formula  case  method  remark  result
N2 molecule at an interstitial site in amorphous InGaZnO with an In:Ga:Zn ratio of 1:1:4  cavity-adjacent position occupied in the 0 charge state by molecular N2, with a 2.34 Å Zn–N bond and the second N uncoordinated by metal, εF at the CBM, chemical potential taken from N2 gas  HSE06 (relaxed in HSE06)  a learned potential made the glass; not checked against measurements; without dispersion; one site in one model  formation energy (charge 0) 1.40 eV
SiI3 adsorbed on CsCl-type RuSi(110) with Ru/Si termination  -  r2SCAN+rVV10//rev-vdW-DF2  the same calculation in rev-vdW-DF2 missed its lab check  formation energy (against HI(g), SiH4(g) and H2(g)) -4.59 eV
HfF* on Hf/N-terminated HfN(100)  -  r2SCAN+rVV10//rev-vdW-DF2  the same calculation in rev-vdW-DF2 missed its lab check; the program warned about an electronic state  formation energy (against Hf(s), HF(g) and H2(g)) -0.97 eV
F on O's site in amorphous In-Ga oxide (In:Ga = 1:5)  at an O site originally bonded to Ga at 1.83 Å, Ga at 1.95 Å, Ga at 1.95 Å, Fermi level at the conduction band minimum, against ½F2 and ½O2  HSE06 (relaxed in HSE06)  a learned potential made the glass; not checked against measurements; one site in one model  formation energy (charge +1) -0.49 eV; formation energy (charge -1) 0.64 eV
Ru(CH3C(CH2)CC(CH2)CH3)(EtCp) adsorbed on Ru(10-11)  -  rev-vdW-DF2  this method missed its lab check; some starts fell apart, so it may be short-lived  formation energy (against Ru(s), CH4(g) and H2(g)) 9.91 eV
a Ge vacancy near the interface of pseudomorphic Si0.75Ge0.25 on Si(001)  2.1 Å into the Si0.75Ge0.25 from interface 1, at a site bonded to 4 Si, Fermi level at the VBM of Si0.75Ge0.25, against Ge  r2SCAN meta-GGA  one site in one model; a nearby site is lower; a lower state of another sort isn't counted; not checked against measurements  formation energy (charge +2) 4.36 eV; formation energy (charge +1) 4.09 eV; formation energy (charge 0) 3.88 eV; formation energy (charge -1) 4.14 eV
interstitial H near the interface of nitrided SiO2 on 4H-SiC(11-20)  1.5 Å into the amorphous SiO2 from interface 2, bonded to 1 N at charge +1, bonded to 1 Si at charge -1, Fermi level at the VBM of 4H-SiC, against H2 molecules  HISS  one site in one model; its depth differs with its charge; not checked against measurements  formation energy (charge +1) -1.76 eV
CH3N(ads) on Co(0001)  -  optB88-vdW//rev-vdW-DF2  the same calculation in rev-vdW-DF2 missed its lab check  formation energy (against CH4(g), NH3(g) and H2(g)) 0.31 eV